Computed values

tetragonal Li2MgSiS4 (I-42m) was studied in GGA-PBEsol, where its lattice parameter a equals 5.373 Å, its crystallographic density Dx equals 2.048 g cm⁻³ and its mean NN distance equals 2.242 Å.
tetragonal Mo8Cu (I4/mmm) was studied in r²SCAN, where its lattice parameter a equals 9.352 Å, its cell parameter along the c axis equals 3.147 Å, its crystallographic density Dx equals 10.03 g cm⁻³, its mean NN distance equals 2.692 Å, its smallest first-neighbour distance of copper equals 2.714 Å and its distance from Cu to its farthest first-shell neighbor equals 2.714 Å.
Within r²SCAN, tetragonal AlNi2V (P4/mmm) (-1% biaxial strain in the (001) plane) is found to have a lattice parameter a of 2.623 Å, a cell parameter along the c axis of 6.767 Å, a crystallographic density Dx of 6.965 g cm⁻³, a mean NN distance of 2.487 Å, a smallest first-neighbour distance of aluminum of 2.462 Å and a distance from Al to its farthest first-shell neighbor of 2.623 Å.
Within r²SCAN, Mn (P63/mmc) (at 5 GPa) is found to have a lattice parameter a of 2.447 Å, a cell parameter along the c axis of 11.88 Å, a crystallographic density Dx of 8.879 g cm⁻³, a mean NN distance of 2.430 Å, a smallest first-neighbour distance of manganese of 2.426 Å and a distance from Mn to its farthest first-shell neighbor of 2.447 Å. In the lab, Mn (I-43m) at ambient pressure shows a density of 7.43 g/cm³.